[r²SCAN+rVV10] In (single atom) / pristine free-standing graphene, where it lands (remark: the spin state depends on the k-mesh): local magnetic moment on the In atom from Hirshfeld partitioning = 0.00 μB, total spin moment of the cell = 0 μB